First-principles data

DFT-r2SCAN predicts that Al3BP3As (Pmm2, orthorhombic) (ε_biax = -0.75% in the (001) plane) has a largest As–ligand distance in the first coordination shell of 2.394 Å and a strain component in the direction normal to (001) of 0.586 %. DFT-HSE06 gives BeIn2SnAs2P2 (C2) (at 1 GPa) a largest As–ligand distance in the first coordination shell of 2.292 Å and a relative change in volume ΔV/V0 of -1.413 %. DFT-r2SCAN predicts that B5N3PAs (Imm2, orthorhombic) (ε_biax = +3% in the (100) plane) has a largest As–ligand distance in the first coordination shell of 2.004 Å and a strain component in the direction normal to (100) of -0.887 %. DFT-r2SCAN gives Ga2AlP2As (Imm2) (+3% biaxial strain in the (010) plane) a largest As–ligand distance in the first coordination shell of 2.483 Å and a strain component in the direction normal to (010) of -1.383 %. r2SCAN+D3(BJ) predicts that As2OSeS (P1, triclinic) (ε_biax = -0.8% in the (010) plane) has a largest As–ligand distance in the first coordination shell of 2.503 Å and a strain component in the direction normal to (010) of 0.287 %. DFT-r2SCAN predicts that InAl2GaAsBi3 (Pm, monoclinic) (at a pressure of 1 GPa) has a largest As–ligand distance in the first coordination shell of 2.664 Å and a relative change in volume ΔV/V0 of -2.019 %. DFT-r2SCAN gives In5GaAs2Sb4 (C2, monoclinic) (ε_biax = +3% in the (001) plane) a largest As–ligand distance in the first coordination shell of 2.733 Å and a strain component in the direction normal to (001) of -2.436 %. DFT-r2SCAN gives WAs2 (C2/m, monoclinic) (ε_biax = -0.5% in the (001) plane) a largest As–ligand distance in the first coordination shell of 2.951 Å and a strain component in the direction normal to (001) of 0.321 %. DFT-r2SCAN predicts that MgCdGe2P3As (P1, triclinic) (uniaxial strain ε = +4.5% along [010]) has a largest As–ligand distance in the first coordination shell of 2.668 Å and an average lateral strain of -1.510 %. DFT-r2SCAN predicts that Na2AsPS4 (P1) (+2% uniaxial strain along [001]) has a largest As–ligand distance in the first coordination shell of 2.353 Å. DFT-r2SCAN predicts that IrAsTe (Pmn2_1, orthorhombic) has a largest As–ligand distance in the first coordination shell of 2.670 Å. DFT-HSE06 gives Mg2AsP7 (P1, triclinic) (ε_biax = +2% in the (001) plane) a largest As–ligand distance in the first coordination shell of 2.307 Å and a strain component in the direction normal to (001) of -1.079 %.